DFT results

| Formula | Symmetry | System | Functional | Remark | Result | experiment |
|---|---|---|---|---|---|---|
| Al$_{3}$CuLa | - | (100)-cut slab, ~8 Å thick, outermost Cu replaced by Ni | r²SCAN+rVV10 | - | work function 3.96 eV | - |
| Ag | Fm$\bar{3}$m, no. 225 | point defect Zn$_\text{Ag}$, 1-in-27 replacement | DFT (PBE) | - | lattice constant a 4.139 Å; mean distance from the doped site to its 12 nearest neighbours 2.903 Å; change in volume per atom -0.753 % | - |
| Sn$_{3}$CSi$_{12}$ | I$\bar{4}$m2, no. 119 | - | DFT (LDA) | - | density of states within about 0.4 eV of the Fermi level 0.197 states/eV per atom; energy of mixing from SnSi3 and CSi3 in the P-4m2 structure 115.1 meV/atom | - |
| wurtzite MgTe | P63mc | (11-20) surface, 9.1 Å film | r²SCAN+rVV10 | doubtful: it includes the strain energy of another functional's geometry | surface energy 0.43 J/m² | - |
| β-SiC | - | point defect N$_\text{C}$, 1-in-16 replacement | DFT (PBEsol) | - | lattice constant a 4.344 Å; mean distance from the doped site to its 4 nearest neighbours 1.905 Å; change in volume per atom -0.845 % | - |
| CaCl$_{2}$ | - | (001)-cut slab, ~10 Å thick, outermost Ca replaced by Mg | DFT (LDA) | - | electron affinity 2.60 eV | - |
| LaB$_{6}$ | Pm$\bar{3}$m, no. 221 | point defect Al$_\text{B}$, Al doping level: 8.33% | PBE+D4 | - | density of states within about 0.4 eV of the Fermi level 0.147 states/eV per atom | - |
| FeB-type ZrGe | - | - | DFT (PBE) | doubtful | density of states within about 0.2 eV of the Fermi level 0.231 states/eV per atom | - |
| Si$_{4}$Sn$_{3}$Ge | P$\bar{4}$3m, no. 215 | - | DFT (PBEsol) | - | formation energy 0.13 eV per atom | - |
| Nb2MoSi6 | C222 | Ta substituting for Nb, 25% Ta | DFT (PBEsol) | - | density of states within about 0.4 eV of the Fermi level 0.311 states/eV per atom | - |
| InAlN2 | R-3m | under -0.5% of biaxial strain in the (0001) plane (on the ordered crystal's own axes) | HSE06@PBE | - | theoretical widest gap near the Fermi level 3.178 eV; theoretical gap between filled and empty levels 3.178 eV | Al0.5In0.5N (alloy, wurtzite, P63mc): optical gap = 2.56 eV (film, sputtered on sapphire, degenerate n-type 10^20-10^21 cm-3, Burstein-Moss shifted) |
| Ba2Ca5 | C2/m | - | DFT (LDA) | - | density of states within about 0.2 eV of the Fermi level 1.211 states/eV per atom | - |
| rhombohedral BiFeO3 | R3c | Zr substituting for Bi, 1 in 6 | DFT (PBEsol) | doubtful | net spin moment of the cell 0.115 μB; largest spin moment on one atom 3.603 μB | - |
| AlInSb$_{2}$ | P3m1, no. 156 | (11$\bar{2}$0) slab, 6.7 Å slab | HSE06@PBE | - | electron affinity 4.26 eV | - |
| GaInSSe | R3m, no. 160 | freestanding sheet, 4 layers thick | PBE0@PBE | doubtful | electron affinity 3.51 eV | - |
| Bi2O2Te | I4/mmm | (101) surface, 7.7 Å film | DFT (r2SCAN) | - | electron affinity 3.18 eV | - |